Calculated properties

According to DFT (r2SCAN), the (100) surface of Fe13Ge2 (P-1) has a work function φ of 4.33 eV. At the DFT (r2SCAN) level, the (10-1) facet of vanadium iron arsenide VFeAs2 (#11) shows a work function φ of 4.79 eV. According to DFT (r2SCAN), the (111) facet of Heusler Zn2AuAg has a work function φ of 4.22 eV. According to DFT (r2SCAN), the (11-22) facet of tantalum beryllium boride TaBeB (#187) has a work function φ of 4.50 eV. According to DFT (r2SCAN), the (411) facet of Ta-Mn compound Ta8Mn (#139) has a work function φ of 4.32 eV. At the DFT (r2SCAN) level, the (311) facet of cubic Laves phase Al2Er shows a work function φ of 3.71 eV. According to DFT (r2SCAN), the (010) facet of Ti-V-W compound TiV4W (#12) has a work function φ of 4.76 eV. According to DFT (r2SCAN), the (20-1) surface of RbAg3Sb2 (C2/m) has a work function φ of 3.87 eV. According to DFT (r2SCAN), the (100) surface of CuSc16Ge7Se32 (P-43m) has a work function φ of 4.83 eV. According to DFT (r2SCAN), the (111) facet of niobium boride Nb2B (#140) has a work function φ of 3.71 eV. At the r2SCAN+rVV10 level, the (100) facet of Rh-Au compound RhAu8 (#139) shows a work function φ of 5.14 eV. At the DFT (r2SCAN) level, the (001) surface of Zr4Au3 (I4/mmm) shows a work function φ of 4.80 eV. According to DFT (r2SCAN), the (107) facet of Fe-Co compound Fe2Co3 (#139) has a work function φ of 4.61 eV. According to DFT (r2SCAN), the (101) facet of Li-Ag-Sn compound Li2AgSn2 (#141) has a work function φ of 4.38 eV. According to DFT (r2SCAN), the (10-2) surface of BiSc6Se3 (P21/m) has a work function φ of 3.46 eV. At the DFT (r2SCAN) level, the (130) facet of titanium technetium silicide Ti2TcSi6 (#21) shows a work function φ of 4.16 eV.